We ran r2SCAN+rVV10 on the reaction O-H* + SiMe2(NMe2)2 → O-SiMe2(NMe2)* + HNMe2 (first ligand exchange) on non-crystalline SiO₂ with 4.1 surface OH per nm² (surface supercell of 1.45 nm²) (remark: this method missed its lab check on barriers; a higher saddle may lie on the way; one patch of a glass that a learned potential made; other bonds change too; the path ends above the lowest product, and the step's own rise may be far lower; the saddle covers only a later part of the step) and found that its overall kinetic barrier for reaction and desorption (largest cumulative climb between any state and a later one) is 0.87 eV. We ran r2SCAN molecular dynamics on the recoil ejection of HfCl3 from the surface of a-HfO₂ with each replaced O exchanged for 2 Cl, 5.0 per nm², starting from the bare surface (outward-normal kick to the whole HfCl₃ group, 1 Hf-O and 2 Hf-Cl bonds to the surface, Hf 1.94 Å below the highest atom, 1.19 nm² cell, 0 K) (remark: not checked against measurements; a learned potential made the glass) and found that its estimated outward kinetic energy Ek retained by HfCl₄ after ejection by a recoil of 3.525 eV is 1.11 eV, its estimated outward kinetic energy Ek retained by HfCl₄ after ejection by a recoil of 5.875 eV is 3.20 eV and its estimated outward kinetic energy Ek retained by HfCl₄ after ejection by a recoil of 9.791 eV is 6.37 eV.